Simulation summary

r2SCAN with HSE06 band edges run on CaSi contact on SiGe(110) finished: electron Schottky barrier = 0.766 eV, hole Schottky barrier = 0.268 eV
r2SCAN with HSE06 band edges run on Y contact on InP(001) (remark: this method failed a lab check: a barrier's change between two contacts on one III–V crystal; this method failed a lab check: a barrier's change between two nitrides or other such compounds on Si or Ge) finished: electron Schottky barrier = -0.0648 eV, hole Schottky barrier = 1.40 eV
r2SCAN+rVV10 with HSE06 band edges run on ZrN(100) contact to TeO2(101) (remark: this method failed a lab check: a barrier's change between two metals on one substrate) finished: electron Schottky barrier = 1.60 eV, hole Schottky barrier = 2.52 eV
r2SCAN+rVV10 with HSE06 band edges run on Mo(110) deposited on wurtzite-type ZnO(10−10) finished: electron Schottky barrier = -0.115 eV
r2SCAN+rVV10 with HSE06 band edges run on Pt(110) contact to hexagonal GaN(11-20), lattice match 2 (remark: this method failed a lab check: a barrier's change between two metals on one substrate) finished: electron Schottky barrier = 1.46 eV, hole Schottky barrier = 1.74 eV; vs observed: Pt on GaN: Schottky barrier for holes 0.49 eV (p-GaN, conventionally cleaned, Au-capped Pt, effective barrier, ideality factor about 2, forward I-V); Pt on GaN (wurtzite): Schottky barrier for electrons 1.1 eV ((0001) face, n-type, Ga-polar, effective barrier, I-V)
r2SCAN+rVV10 with HSE06 band edges run on NbAs(101) contact to BaBiO3(10-1) (remark: this method failed a lab check: a barrier's change between two metals on one substrate) finished: electron Schottky barrier = -0.144 eV, hole Schottky barrier = 0.732 eV
r2SCAN+rVV10 with HSE06 band edges run on Ni2In3(10-10) contact to AlN(10-10) (remark: this method failed a lab check: a barrier's change between two metals on one substrate) finished: electron Schottky barrier = 3.08 eV, hole Schottky barrier = 2.56 eV
r2SCAN+rVV10 with HSE06 band edges run on NbSi2(0001) contact to Rb2PtCl6(111) (remark: this method failed a lab check: a barrier's change between two metals on one substrate) finished: electron Schottky barrier = 1.32 eV, hole Schottky barrier = 1.70 eV
r2SCAN+rVV10 with HSE06 band edges run on Fm-3m Au(110) on P61 In2Se3(10-10) (remark: this method failed a lab check: a barrier's change between two metals on one substrate) finished: electron Schottky barrier = 0.710 eV, hole Schottky barrier = 1.16 eV
r2SCAN+rVV10 with HSE06 band edges run on P4/mmm TiAl(101) on P3121 GaPO4(0001) (remark: this method failed a lab check: a barrier's change between two metals on one substrate) finished: electron Schottky barrier = 1.41 eV, hole Schottky barrier = 5.30 eV
r2SCAN+rVV10 with HSE06 band edges run on Pm-3m LaZn(110) on Fd-3m C(110) (remark: this method failed a lab check: a barrier's change between two metals on one substrate) finished: electron Schottky barrier = 4.18 eV, hole Schottky barrier = 1.13 eV
r2SCAN+rVV10 with HSE06 band edges run on Nb3Pt(111) contact to tetragonal HfO2(101), lattice match 2 (remark: this method failed a lab check: a barrier's change between two metals on one substrate) finished: electron Schottky barrier = 2.43 eV, hole Schottky barrier = 3.88 eV
r2SCAN+rVV10 with HSE06 band edges run on In(101) deposited on Sr-terminated orthorhombic perovskite-type SrZrO3(101) finished: electron Schottky barrier = 1.52 eV
r2SCAN+rVV10 with HSE06 band edges run on 1L-GaSe on a Rh(111) electrode (remark: this method failed a lab check: a barrier's change between two contacts, against spectra) finished: electron Schottky barrier = 1.10 eV, hole Schottky barrier = 1.89 eV
r2SCAN+rVV10 with HSE06 band edges run on Ta(100) contact to SrMg2Bi2(10-11), lattice match 3 (remark: this method failed a lab check: a barrier's change between two metals on one substrate) finished: electron Schottky barrier = 0.0334 eV
r2SCAN+rVV10 with HSE06 band edges run on Sn(100) contact to CaF2(111) (remark: this method failed a lab check: a barrier's change between two metals on one substrate) finished: electron Schottky barrier = 3.73 eV, hole Schottky barrier = 5.77 eV
r2SCAN+rVV10 with HSE06 band edges run on Cr(110) deposited on SiO2(0001) (quartz type) finished: electron Schottky barrier = 2.39 eV; vs observed: Cr on SiO2 (amorphous): Schottky barrier for electrons 3.28 eV (film, SiO2 electron affinity taken as 0.9 eV, C-V)
r2SCAN+rVV10 with HSE06 band edges run on NdGa2(0001) contact to Ag4SiO4(101) (remark: this method failed a lab check: a barrier's change between two metals on one substrate; 4f levels left out) finished: electron Schottky barrier = 0.245 eV, hole Schottky barrier = 1.55 eV
r2SCAN+rVV10 with HSE06 band edges run on LaSe(100) contact to Pr2O2S(01-11) (remark: this method failed a lab check: a barrier's change between two metals on one substrate; 4f levels left out) finished: electron Schottky barrier = 0.384 eV, hole Schottky barrier = 3.49 eV
r2SCAN+rVV10 with HSE06 band edges run on TaN(10-10) (P-6m2) contact to RbF(100) (remark: this method failed a lab check: a barrier's change between two metals on one substrate) finished: electron Schottky barrier = 4.20 eV, hole Schottky barrier = 3.54 eV
r2SCAN with HSE06 band edges run on V contact on BAs(110) (remark: this method failed a lab check: a barrier's change between two contacts on one III–V crystal; this method failed a lab check: a barrier's change between two nitrides or other such compounds on Si or Ge) finished: electron Schottky barrier = 1.08 eV, hole Schottky barrier = 0.678 eV
r2SCAN with HSE06 band edges run on FeGe contact on Ge(111) finished: electron Schottky barrier = 0.546 eV, hole Schottky barrier = 0.106 eV
r2SCAN+rVV10 with HSE06 band edges run on I41md TaP(001) on P21/c ZrO2(11-1) (remark: this method failed a lab check: a barrier's change between two metals on one substrate) finished: electron Schottky barrier = 1.02 eV, hole Schottky barrier = 4.18 eV
r2SCAN+rVV10 with HSE06 band edges run on YAg(110) contact to ZnAl2S4(110) (remark: this method failed a lab check: a barrier's change between two metals on one substrate) finished: electron Schottky barrier = 0.846 eV, hole Schottky barrier = 2.57 eV
r2SCAN+rVV10 with HSE06 band edges run on monolayer SnSe2 on W(110) (remark: the sheet didn't stay whole; this method failed a lab check: a barrier's change between two contacts, against spectra) finished: electron Schottky barrier = 0.413 eV, hole Schottky barrier = 1.02 eV
r2SCAN+rVV10 with HSE06 band edges run on Fe(110) contact to Ba2OTe(001) (remark: this method failed a lab check: a barrier's change between two metals on one substrate) finished: electron Schottky barrier = -0.0203 eV, hole Schottky barrier = 2.44 eV
r2SCAN+rVV10 with HSE06 band edges run on Mg(10-10) contact to Ag2BaSnSe4(001), lattice match 4 (remark: this method failed a lab check: a barrier's change between two metals on one substrate) finished: electron Schottky barrier = 0.523 eV, hole Schottky barrier = 0.350 eV
r2SCAN+rVV10 with HSE06 band edges run on P63/mmc Zr(0001) on F-43m BN(110) (remark: this method failed a lab check: a barrier's change between two metals on one substrate) finished: electron Schottky barrier = 3.07 eV, hole Schottky barrier = 2.72 eV
r2SCAN+rVV10 with HSE06 band edges run on LaMg2(110) contact to tetragonal PbTiO3(210) (remark: this method failed a lab check: a barrier's change between two metals on one substrate) finished: electron Schottky barrier = 0.410 eV, hole Schottky barrier = 2.45 eV
r2SCAN+rVV10 with HSE06 band edges run on P63/mmc PtSn(10-10) on P-3m1 La2O2Se(01-11) (remark: this method failed a lab check: a barrier's change between two metals on one substrate) finished: electron Schottky barrier = 1.68 eV, hole Schottky barrier = 1.58 eV
r2SCAN+rVV10 with HSE06 band edges run on MoB2(01-12) contact to MgO(100) (remark: this method failed a lab check: a barrier's change between two metals on one substrate) finished: electron Schottky barrier = 3.20 eV, hole Schottky barrier = 3.49 eV
r2SCAN+rVV10 with HSE06 band edges run on P63/mmc Be(0001) on P-4m2 InGaP2(100) [zincblende (110)] (remark: this method failed a lab check: a barrier's change between two metals on one substrate) finished: electron Schottky barrier = 0.419 eV, hole Schottky barrier = 1.36 eV